First-principles data

| Formula | Space group | System | Theory | Remark | Highest Γ-point phonon frequency [cm-1] |
|---|---|---|---|---|---|
| cubic CaZnAg4 intermetallic | F-43m | - | MACE-MPA-0 (machine-learned potential) | without LO-TO splitting | 212 |
| monoclinic strontium tantalum niobium oxide Sr2TaNbO7 | Cm | - | DFT (PBEsol) | without LO-TO splitting | 863 |
| Ta6CN5 | Amm2 | - | PET-MAD-S 1.6 (machine-learned potential) | without LO-TO splitting | 736 |
| La4Pd3O8 | I4/mmm | +0.8% biaxial strain in the (001) plane | DFT (PBEsol) | without LO-TO splitting | 571 |
| cubic barium iron silver oxide Ba2FeAgO6 | Fm-3m | - | DFT (r2SCAN) | not the ground state; without LO-TO splitting | 546 |
| tetragonal Ti2SiC | P4/mmm | +0.5% strain applied along the [100] axis | SevenNet-l3i5 (machine-learned potential) | without LO-TO splitting | 527 |
| Ti4WC4 | I4/m | - | DFT (r2SCAN) | without LO-TO splitting | 704 |
| hexagonal titanium selenide TiSe | P63/mmc | uniaxially strained by +1% along [0001], zero transverse strain | DFT-LDA | without LO-TO splitting | 267 |
| rhombohedral In4AlAs4Sb | R3m | - | DFT (PBEsol) | without LO-TO splitting | 341 |
| BaSb2O6 | P4/mmm | +2% biaxial strain in the (001) plane | DFT (r2SCAN) | without LO-TO splitting | 904 |
| tetragonal Ti2CuPd5 intermetallic | I4/mmm | (001) biaxial strain, ε = -1.2% | DFT (r2SCAN) | without LO-TO splitting | 252 |
| V2W | I4/mmm | - | DFT (r2SCAN) | without LO-TO splitting | 281 |
| CaPb2SnTe4 | P4/mmm | +2.4% biaxial strain in the (001) plane, other dimensions held | DFT (PBEsol) | without LO-TO splitting | 150 |
| Ta2Si | I4/mcm | +2.4% uniaxial strain along [100], other dimensions held | HISS | without LO-TO splitting | 446 |
| tetragonal Al6P5As | P-4m2 | +1.6% strain applied along the [001] axis | DFT (r2SCAN) | without LO-TO splitting | 486 |
| tetragonal Hf2RhCu3 intermetallic | P4mm | 8 GPa | DFT (PBEsol) | without LO-TO splitting | 223 |
| KCu2VO4 | I-42m | - | SOGGA11 | without LO-TO splitting | 671 |
| hexagonal yttrium copper germanide YCuGe | P63mc | - | hybrid DFT (HSE06) | without LO-TO splitting | 225 |
| hexagonal PbZnSSe | P63mc | 2 GPa | DFT-LDA | without LO-TO splitting | 298 |
| hexagonal BaAg2Sn3 intermetallic | P6/mmm | - | DFT (PBEsol) | without LO-TO splitting | 161 |
| cubic cesium sodium zinc fluoride Cs2NaZnF6 | Fm-3m | 4 GPa | hybrid DFT (HSE06) | without LO-TO splitting | 428 |
| trigonal InSiS3 | P-31m | (0001) biaxial strain, ε = -1% | rVV10 | without LO-TO splitting | 554 |
| rhombohedral sodium lanthanum indium chloride NaLaIn2Cl6 | R3 | - | DFT (PBEsol) | without LO-TO splitting | 251 |
| trigonal BiTeF | P3m1 | - | vdW-DF-cx | without LO-TO splitting | 183 |